Computed values

- K2MgMnF6 [C2/m], (110) surface, 9.3 Å film: DFT-PBE EA 1.43 eV